B2GP-PLYP-D3(BJ)//ωB97X-D3(BJ) predicts that gaseous ZnMe(tBu) (name: (tert-butyl)(methyl)zinc) has a vertical IP of 8.32 eV.
r2SCAN + spin-orbit coupling + Boltzmann transport with a constant mean free path predicts that Y3Pd2 [R-3, No. 148] (r2SCAN-optimized geometry) (remark: the same calculation in r2SCAN missed its lab check; a lower, magnetic state may exist) has a nH(295 K) from the magnitude of the mean Hall coefficient of 40.6 ×10²² cm⁻³ and a 295 K Hall mobility per nm of MFP of 0.0542 cm² V⁻¹ s⁻¹.
B3LYP-D4/C-PCM predicts that Si-Ge bond breaking by HF(aq) in SiGe modeled as a Si(GeH3)2(OH)-GeH3 cluster (with 3 extra explicit water molecules and 1 M etchant, via an associative route) (remark: this method missed its lab check; ωB97M-V's barriers for Ge and SiGe are far above those from measured etch rates) has a ΔG(lower → upper point) at T = 25 °C using the barrier-determining pair from ωB97M-V of 87.3 kJ/mol.
ωB97X-D3(BJ) gives gaseous GaMe(NHMe) (name: methyl(methylamido)gallium) a ZPE correction of 2.438 eV.
r2SCAN gives a Ga atom (neighbours O at 1.82, 1.87 and 1.94 Å; nearest metal Zn at 2.80 Å; 2.2 Å from the defect) with the most spin in its sphere at an O vacancy (charge +1; the missing O was bonded to 1 In and 2 Ga; nearest metals In at 2.1 Å, Ga at 2.2 Å, Ga at 2.4 Å, Ga at 3.2 Å and In at 3.8 Å) in amorphous In-Ga-Zn oxide (In:Ga:Zn = 3:2:1) (remark: a learned potential made the glass; this form is never the stable one in HSE06) a s-projected atomic spin population (PAW sphere) of 0.161 electrons, a p-electron spin moment of the atom within its PAW sphere of 0.129 electrons and a d contribution to the atomic spin moment inside the PAW sphere of -0.002 electrons.
r2SCAN predicts that an O atom (bonded to 3 In and 1 Ga; to 2 In, 1 Ga and 1 Zn without the defect; 2.78 Å from the defect) at an O vacancy (charge +2; the missing O was bonded to 2 In and 1 Zn; nearest metals Zn at 2.1 Å, In at 2.4 Å, In at 2.4 Å, Zn at 3.0 Å and In at 3.3 Å) in amorphous phase of In-Ga-Zn-O with 5:1:6 cation stoichiometry (remark: such values missed their lab check; a learned potential made the glass; includes a lasting rearrangement of the glass) has a ¹⁷O quadrupole coupling constant (C_Q) of 2.37 MHz and a quadrupolar asymmetry parameter ηQ of 0.87.
r2SCAN-D4/SMD//B3LYP-D4 with no outer waters gives the aqueous conversion of [Ni(C2O4)2(H2O)2]²⁻ (octahedral, triplet, ligand bound by 4 carboxyl O) to [Ni(C2O4)2]²⁻ (square planar, singlet, ligand bound by 4 carboxyl O) (balanced by liquid water; ligand, in any protonation state: oxalate) (remark: not checked against measurements) a standard free energy change ΔG° at 25 °C of 48.3 kJ/mol.
r2SCAN gives an O atom (bonded to 2 In and 2 Zn; 2.46 Å from the defect) at an O vacancy (charge +2; the missing O was bonded to 2 In and 2 Zn; nearest metals In at 2.0 Å, Zn at 2.4 Å, In at 2.7 Å, Zn at 2.8 Å and In at 3.4 Å) in amorphous In-Ga-Zn oxide (In:Ga:Zn = 4:1:1) (remark: such values missed their lab check; a learned potential made the glass; includes a lasting rearrangement of the glass) a ¹⁷O quadrupole coupling constant (C_Q) of -2.61 MHz and a quadrupolar asymmetry parameter ηQ of 0.42.
harmonic transition-state theory on optB88-vdW//rev-vdW-DF2 predicts that SiCl3I_ads → SiCl2I_ads + Cl_ads on silicon-terminated TaSi2(10-12) (remark: the same calculation in rev-vdW-DF2 missed its lab check on barriers) has a log10 of the forward rate constant in s⁻¹ at 200 °C of 7.6, a log10 of the forward rate constant in s⁻¹ at 300 °C of 8.4, a log10 of the forward rate constant in s⁻¹ at 400 °C of 9.0, a log10 of the reverse rate constant in s⁻¹ at 300 °C, per site at unit coverages of -2.1 and a log10 of the reactive sticking coefficient at 300 °C of -3.4.
harmonic transition-state theory on RPBE//rev-vdW-DF2 predicts that the reaction HCN* → CH* + N* on Si-terminated CoSi2(111) has a log10 of the forward rate constant in s⁻¹ at 200 °C of -7.5, a log10 of the forward rate constant in s⁻¹ at 300 °C of -3.9, a log10 of the forward rate constant in s⁻¹ at 400 °C of -1.3 and a log10 of the reactive sticking coefficient at 300 °C of -15.3.
HSE06 gives a Co(i) center in monoclinic hafnia (charge 0, spin 1/2, about C1 symmetry, nucleus: Co with 4 O at 1.92 to 2.16 Å and 5 Hf at 2.60 to 2.75 Å, part of the defect and with the most spin) (remark: not checked against measurements) a quadrupolar coupling constant CQ of ⁵⁹Co of 115 MHz and an electric field gradient asymmetry parameter of 0.69.
RPBE//rev-vdW-DF2 gives the reaction Rh(acac)(CO)2* → Rh(acac)(CO)* + CO* on Rh(111) (acac: acetylacetonate) an intrinsic activation energy of the surface step, from the adsorbed reactant of 0.24 eV and a saddle-point energy with respect to the gaseous reactant of -0.44 eV.
r2SCAN+rVV10 predicts that a slab model of the monoclinic Hf0.5Zr0.5O2 (-111) surface (P21/c, free-standing, 6 cation layers) (Hf and Zr in alternate planes, bare, doped with 2 Y for Hf and 1 O vacancy per 44 Å² cell, dopants in the middle layers) (remark: not checked against measurements) has an avg. effective CN of Y of 6.4, an average Y–ligand distance in the first coordination shell of 2.268 Å, a mean Bader charge qB of yttrium of 2.24 e, an Y–Y nearest-neighbour separation of 3.56 Å, a minimum Y–oxygen vacancy separation of 1.96 Å and a change in bond vectors far from the dopant atoms (mean) of 0.06 Å.
optB88-vdW//rev-vdW-DF2 gives the reaction Ti(NH)Br2* → TiNBr2* + H* on N/Ti-terminated TiN(100) (remark: this method puts whole depositions too far uphill) a ΔrE for separately adsorbed species of 0.64 eV.
rev-vdW-DF2//r2SCAN+rVV10 gives (cyclopentadienyl)tris(dimethylamido)hafnium adsorbed on a full inhibitor layer of (dimethylamino)trimethylsilane (bound by SiMe3(NMe2) → SiC5H14N* + ½ H2; 2.0 per nm²), less one molecule per cell, on clean W(110) surface (1.48 nm² periodic slab model) (remark: not checked against measurements) an E_ads of the molecule (negative = bound) of -1.85 eV.
ωB97M-V//ωB97X-D3(BJ) predicts that the gas-phase ligand exchange Ru(Me-amd)2(CO)2 + Al(CH3)3 → Ru(Me-amd)(CH3)(CO)2 + Al(Me-amd)(CH3)2 (Me-amd: N,N'-dimethylacetamidinate) (remark: not checked against measurements) has an enthalpy change at 298 K from the separated reactants to the singlet activated complex of step 1 of 2 of -35.6 kJ/mol.
LC-ωPBE-D3(BJ)/SMD//B3LYP-D4 predicts that the cleavage of the Si–N bond of Si(OH)2-NH in cyclic Si(OH)2NH(SiH2NH)3, a cluster model for silicon nitride, by aqueous HF2⁻ (with 3 extra explicit water molecules and 1 M etchant, via an associative route) (remark: this method missed its lab check) has a Gibbs free energy of association of the separated reactants into the reactant complex at 25 °C of 19.0 kJ/mol, a ΔG_TS1 relative to the sum of the isolated reactants (Si–F bond making, T = 25 °C) of 48.1 kJ/mol, a free energy of intermediate 1 (adduct) at 25 °C with respect to the separated reactants of 35.5 kJ/mol, a ΔG(separated reactants → TS2) at 25 °C with 2 H transfers in TS2 of 59.1 kJ/mol, a ΔG of the second intermediate vs. separated reactants (adduct, 25 °C) of 16.1 kJ/mol and a relative Gibbs energy of intermediate 3 (adduct, 25 °C, separated reactants = 0) of 26.1 kJ/mol.
HSE06 predicts that N on O's site in amorphous In-Zn oxide (In:Zn = 1:5) (remark: a learned potential made the glass; not checked against measurements, and a related check on crystals missed; a single hole may be bound too weakly) has a standard deviation over sites of the effective correlation energy U of 0.33 eV.
ωB97M-V//r2SCAN+rVV10 predicts that the etch step (*Si)2SiCl2 + HCl(g) → (*Si)SiCl3 + *SiH (HCl breaking the Si-Si back bond; once the site has reacted with 1 HCl) on Si(100) 2×1 with both atoms of every dimer bearing one H (in-plane supercell area: 1.18 nm2) (remark: r2SCAN+rVV10 missed its lab check on barriers; a higher saddle may lie on the way; a lower path may exist; other bonds change too) has an activation barrier relative to the adsorbed state of 1.99 eV, a transition-state energy vs. reactants at infinite separation of 1.83 eV and a reverse barrier height referenced to an intermediate of 1.57 eV.
a collision-limit estimate on PBE0-D3(BJ) with Lindemann falloff predicts that the gas-phase reaction NiF2 → NiF + F (remark: not checked against measurements) has a log₁₀ kub (s⁻¹), upper bound at T = 300 °C and p(N2) = 100 Pa of -32.6.
r2SCAN-D4//ωB97X-D3(BJ) predicts that the gas-phase dissociative ionization e⁻ + CH2NMe2 → NMe2 + CH2⁺ + 2 e⁻ (parent molecule: dimethylaminomethyl radical) (remark: not checked against measurements) has an Eth (thermochemical, 0 K) of 14.42 eV.
PBE0-D3(BJ)/SMD//B3LYP-D4 with 12 explicit outer waters gives the aqueous half-reaction [FeCl3(H2O)3] + e⁻ ⇌ [FeCl3(H2O)3]⁻ (remark: the method's mean absolute error on like measurements is 0.19 V) a standard reduction potential vs. SHE of 0.74 V.
HSE06 (relaxed in HSE06) predicts that a water molecule taken up intact or as two OH groups by an amorphous oxide of indium, gallium and zinc in the atomic ratio 3:1:1 (Fermi level at the conduction band minimum, against water vapour) (remark: a learned potential made the glass; not checked against measurements, and a related check on crystals missed; without dispersion) has a standard deviation over sites beside voids of the formation energy (charge 0, as two hydroxyls) of 0.25 eV and a standard deviation over sites beside voids of the formation energy (charge 0, as a whole molecule) of 0.28 eV.
detailed balance with unit sticking on r2SCAN+rVV10//rev-vdW-DF2 gives CH2CNH* on the Ni-terminated δ-Ni2Si(100) surface (axes b < a < c) (remark: the same calculation in rev-vdW-DF2 missed its lab check on binding energies) a log10(k_des/s⁻¹) at 200 °C of -5.6, a log10(k_des/s⁻¹) at 300 °C of -1.6 and a log10(k_des/s⁻¹) at 400 °C of 1.3.
HSE06+D3(BJ)//r2SCAN+rVV10 predicts that a single Cu adatom on monolayer MoTe2 (remark: the same calculation in r2SCAN+rVV10 missed its lab check on metal adatoms) has an E_ads (vs. isolated atom, negative = bound) of -1.614 eV.
transition-state theory on optB88-vdW//r2SCAN+rVV10 gives the reaction CoCp2 → CoC5H5* + C5H5* (CoCp2 = bis(cyclopentadienyl)cobalt) on clean Cu(111) surface (surface cell area 0.88 nm², p = 10 Pa) (remark: r2SCAN+rVV10 missed its lab check on sticking probabilities; a higher saddle may lie on the way; with estimated vibrations) a log10[k(250 °C)/s⁻¹] for the adsorbed precursor state reacting of -3.3.
harmonic transition-state theory on optB88-vdW//rev-vdW-DF2 gives MoOCl2(ads) → MoCl2(ads) + O(ads) on the Mo(110) surface (remark: the same calculation in rev-vdW-DF2 missed its lab check on barriers; the saddle has no imaginary mode on a rigid slab) a log10 of the forward rate constant in s⁻¹ at 200 °C of 10.3, a log10 of the forward rate constant in s⁻¹ at 300 °C of 10.6, a log10 of the forward rate constant in s⁻¹ at 400 °C of 10.9 and a log10 of the reverse rate constant in s⁻¹ at 300 °C, per site at unit coverages of 4.4.
r2SCAN on HSE06 geometries gives an Ir(Si) center in α-quartz silica [P3_221, No. 154] (charge 0, spin 3/2, about C1 symmetry, nucleus: O with 1 Si at 1.61 Å and 1 Ir at 1.84 Å, part of the defect, 1.84 Å from the atom with the most spin) (remark: in a test radical the isotropic part was over 25% off the all-electron value) an isotropic part of the ¹⁷O hyperfine tensor of -12.1 MHz and an anisotropic part b of the ¹⁷O hyperfine interaction (A∥ = a_iso + 2b) of 7.27 MHz.
ωB97X-D3(BJ) gives gaseous SnEtCl2⁺ (singlet, cation of: dichloro(ethyl)tin) a ZPE correction of 1.856 eV.
HSE06-D3(BJ)//r2SCAN+rVV10 gives the reaction N-H* + HfCp2Cl2 → N-Hf(C5H5)2Cl* + HCl (HfCp2Cl2 = dichlorobis(cyclopentadienyl)hafnium) at a full inhibitor layer of acetic acid (bound by AcOH + NH2* → C2H3O2* + NH3; 4.3 per nm²) on amorphous Si3N4 with 4.3 NH2 and 4.3 NH per nm² (1.16 nm² cell) (remark: not checked against measurements; a spectator ligand has slipped on or left its metal; its edge-sharing tetrahedra may be unusually reactive; one patch of a glass that a learned potential made; the slab has a lower form) an energy change of reaction from isolated reactants to adsorbed products of 2.63 eV.
rev-vdW-DF2 predicts that surface-bound CH on the Al-terminated (001) plane of theta-phase CuAl2 (periodic surface cell of 1.46 square nanometres) (remark: the surface itself rearranges) has a work function Φ at 9.6 nm⁻² of 3.88 eV and an average Bader charge per adsorbate at a coverage of 9.6 nm⁻² of -2.09 e.
B2GP-PLYP-D3(BJ)//ωB97X-D3(BJ) gives the gas-phase dissociative electron attachment e⁻ + ZnFI → ZnF⁻ + I (remark: not checked against measurements) an Eth (thermochemical, 0 K) of 1.31 eV.